Simulation summary

When NiCuAl$_2$(110) [P4/mmm] (film 8.2 angstroms in thickness) is calculated with PBEsol, the average DOS within approximately ±0.2 eV of the Fermi level is 0.366 states/eV per atom.

We ran HSE06 on a thin film exposing the (10-10) face of Be$_2$Re (t ≈ 11 Å, outermost Be atoms replaced with Ga) and found that its work function φ is 4.36 eV.

When an atomically thin sheet of Bi$_2$OS$_2$ is calculated with HSE06, the unit-cell edge length a is 4.226 Å, the length of lattice vector b is 10.40 Å and the thickness between the outermost atoms is 3.393 Å.

When TiV$_3$N [P4/mmm] is calculated with PBEsol, the Debye temperature from elastic constants is 412.9 K.

When Pb$_5$S$_3$Se$_2$ [I4/mmm] is calculated with r2SCAN+rVV10, the volume is 27.3 Å³/atom.

When Ge$_\text{Ga}$ (site 2 of 2) in Ga$_3$Al$_2$As$_5$ [I-4m2] (1 in every 9 substituted) is calculated with r²SCAN, the substitutional energy is 1.84 eV.

We ran PET-OMat-S+D3(BJ) (machine-learned potential) on ordered Hg$_{0.5}$Zn$_{0.5}$Se$_{0.125}$S$_{0.125}$Te$_{0.75}$ [P1] and found that its Voigt–Reuss–Hill shear modulus is 15.67 GPa, its polycrystalline Young's modulus (Hill) is 42.16 GPa, its highest Γ-point phonon frequency of the simulation cell is 271.5 1/cm, its energy of mixing ΔE$_{mix}$ (reference states: Hg$_2$Zn$_2$STe$_3$ and Hg$_2$Zn$_2$SeTe$_3$, both in space group Cm) is -0.063 meV per atom, its Poisson's ratio ν$_H$ in the Hill approximation is 0.345 and its longitudinal wave velocity of the polycrystalline aggregate is 3.126 km s⁻¹.

When Pd substituting for Ti in alpha-Ti [P63/mmc] (1 in 36) is calculated with HSE06, the average DOS within approximately ±0.4 eV of the Fermi level is 0.715 states/eV per atom.